{"formula": "orthorhombic SrCo5P3", "sg": "#63", "case": "(021) face", "xc": "r2SCAN", "surface energy [J/m²]": 1.77}
{"formula": "hexagonal Fe4Ru3Pd", "sg": "#187", "case": "(0001) face", "xc": "r2SCAN", "surface energy [J/m²]": 2.20}
{"formula": "trigonal Sc2Sn3N4", "sg": "#156", "xc": "r2SCAN+rVV10", "volume [Å³ per atom]": 15.0}
{"formula": "orthorhombic Cu5Ga3", "sg": "#25", "case": "(100) face", "xc": "PBEsol", "work function [eV]": 4.33}
{"formula": "triclinic HfMo2O5", "sg": "#2", "xc": "r2SCAN", "formation energy [eV per atom]": -2.43}
{"formula": "orthorhombic NaAlSi5", "sg": "#36", "xc": "LAK", "formation energy [eV per atom]": 0.04}
{"formula": "rhombohedral ScRhW3O12", "sg": "#148", "xc": "HSE06", "theoretical band gap [eV]": 3.86}
{"formula": "monoclinic K2Ba6Cr2ZrTiRu4O24", "sg": "#12", "xc": "HSE06", "theoretical least direct gap [eV]": 2.10}
{"formula": "monoclinic CuFeGaGeO6", "sg": "#8", "xc": "r2SCAN+U+rVV10", "gain of a spin spiral over the lowest collinear order [meV per magnetic atom]": 5.0, "twist of the spin spiral [° per nm]": 453, "period of the spin spiral [Å]": 8, "angle from collinear of the spiral's nearest spins that turn [°]": 44}
{"formula": "half-Heusler VCoSb", "xc": "r2SCAN", "formation energy [eV per atom]": -0.18}
{"formula": "NaRuO3", "sg": "Pnma", "xc": "r2SCAN", "volume [Å³ per atom]": 10.6}
{"formula": "monoclinic Cu3WSe5", "sg": "#5", "xc": "r2SCAN+rVV10", "formation energy [eV per atom]": -0.24}
{"formula": "cubic Sc3AlO", "sg": "#221", "xc": "r2SCAN", "bulk modulus [GPa]": 110}
{"formula": "monoclinic Ti3Te7", "sg": "#12", "xc": "r2SCAN+rVV10", "density [g/cm³]": 6.16, "energy above competing phases [meV/atom]": 18, "cohesive energy [eV/atom]": 3.96, "states at Fermi level [per eV per atom]": 0.38}
{"formula": "NiVO(AsO4)", "sg": "Pnma", "xc": "r2SCAN+U", "net magnetic moment [μB per atom]": 0.00}
{"formula": "hexagonal Zr5GaBi", "sg": "#174", "xc": "r2SCAN", "net magnetic moment [μB per atom]": 0.00}
{"formula": "triclinic Ba2NiAlN3", "sg": "#2", "xc": "r2SCAN", "formation energy [eV per atom]": -0.85}
{"formula": "orthorhombic CuCoVO4", "sg": "#63", "xc": "r2SCAN+U+rVV10", "remark": "the magnetic order is undecided", "net magnetic moment [μB per atom]": 0.43}
{"formula": "Gd2MoO5", "sg": "Cm", "xc": "r2SCAN", "remark": "the magnetic order is undecided", "net magnetic moment [μB per atom]": 0.04}
{"formula": "tetragonal Sc4Se5", "sg": "#139", "xc": "r2SCAN+rVV10", "net magnetic moment [μB per atom]": 0.00}
{"formula": "rhombohedral Cu3MoO6", "sg": "#161", "xc": "r2SCAN", "volume [Å³ per atom]": 11.1}
{"formula": "monoclinic Ga7Ge2", "sg": "#12", "xc": "r2SCAN", "formation energy [eV per atom]": 0.05}
{"formula": "rhombohedral Ni4AlSi3", "sg": "#146", "xc": "r2SCAN+DMFT at 600 K with a fixed double counting", "magnetic ions' share of the states at the poorer edge of the gap by DMFT, taken as 0 if there is no gap or a wide band sets it [%]": 0.00}
{"formula": "monoclinic Pd3Ge2O5", "sg": "#12", "xc": "r2SCAN", "density [g/cm³]": 8.13, "energy above competing phases [meV/atom]": 50, "cohesive energy [eV/atom]": 4.58, "states at Fermi level [per eV per atom]": 0.34}
{"formula": "orthorhombic NaBiTc2O6", "sg": "#31", "xc": "r2SCAN+rVV10", "largest atomic moment [μB]": 1.52, "magnetisation [T]": 0.00, "lead of parallel spins over the best other order [meV per magnetic atom]": -241}
{"formula": "monoclinic Cs2HgS2", "sg": "#12", "xc": "HSE06", "theoretical least direct gap [eV]": 3.30, "theoretical band gap with spin-orbit coupling [eV]": 3.12}
{"formula": "tetragonal Fe5SiB2", "sg": "#140", "xc": "r2SCAN", "self-consistent anisotropy field in r2SCAN [T]": -0.7, "self-consistent magnetic hardness κ in r2SCAN": 0.00, "self-consistent bound on the energy product in r2SCAN [kJ/m³]": 0, "magnetisation μ0M in r2SCAN [T]": 1.67}
{"formula": "cubic VMo", "sg": "#227", "case": "(210) face", "xc": "r2SCAN", "work function [eV]": 4.09}
{"formula": "YMoAlC", "sg": "F-43m", "xc": "r2SCAN", "volume [Å³ per atom]": 16.9}
{"formula": "Nb28V2Si5", "sg": "C2/m", "case": "no spin", "xc": "r2SCAN", "density [g/cm³]": 7.86, "cohesive energy [eV/atom]": 6.28, "states at Fermi level [per eV per atom]": 0.988}
{"formula": "orthorhombic Fe2ZrS7", "sg": "#31", "xc": "PET-MAD, harmonic, on a structure that the potential relaxed and DFT didn't", "lowest optical phonon at Γ (negative if imaginary) by a learned potential [cm⁻¹]": 35, "highest phonon at Γ without the LO shift by a learned potential [cm⁻¹]": 529, "lowest phonon among the waves that double the cell (negative if imaginary) by a learned potential [cm⁻¹]": -10, "top of the phonon spectrum by a learned potential [cm⁻¹]": 532}
{"formula": "triclinic Mg2Al4ZrSiN8", "sg": "#1", "xc": "r2SCAN", "theoretical band gap [eV]": 3.69}